First-principles data

1. Na3Sr2TaO6 (Fddd), (103) surface: RPBE (remark: on (103), nearest to O and Sr) dissociative chemisorption energy of H2 with fragments on neighbouring sites at the RPBE level -0.36 eV
2. Mn2Fe6GeAs7 (Pm), (10-1) surface: RPBE (remark: on the second side of (10−1), next to Fe) dissociative chemisorption energy of H2 with fragments on neighbouring sites at the RPBE level -0.13 eV
3. NiIr2Ge6 (Immm), (101) surface: RPBE (remark: on (101), next to Ge and Ni) dissociative chemisorption energy of H2 with fragments on neighbouring sites at the RPBE level 0.51 eV
4. (10-10) trigonal Ga38As33 surface (P31m, No. 157): RPBE (remark: on the Ga6As5 side of (10−10), next to As and Ga) dissociative chemisorption energy of H2 with fragments on neighbouring sites at the RPBE level -0.31 eV